{"compound": "TaNaRbCl6", "space_group": "P-31c", "method": "r²SCAN+rVV10", "cell volume per atom [Å3/atom]": 31}
{"compound": "Pu2UTl2Se6", "space_group": "C2/m", "method": "r²SCAN+rVV10", "minimum U–Se interatomic distance [angstrom]": 2.83, "minimum Pu–Se interatomic distance [angstrom]": 2.90, "minimum Tl–Se interatomic distance [angstrom]": 3.29}
{"compound": "IrNbSi", "space_group": "P21/m", "method": "r2SCAN", "calculated bandgap energy [eV]": 0.0}
{"compound": "Rb5CuO2(CO3)", "space_group": "Pmm2", "method": "r2SCAN", "cell volume per atom [Å3/atom]": 24}